Computed values

We ran PET-OMat-S (machine-learned potential) on rhombohedral Ag3Cs3P2 (R-3m) and found that its lowest optical-branch frequency at the BZ center (negative for an imaginary mode) is 30.08 cm^-1.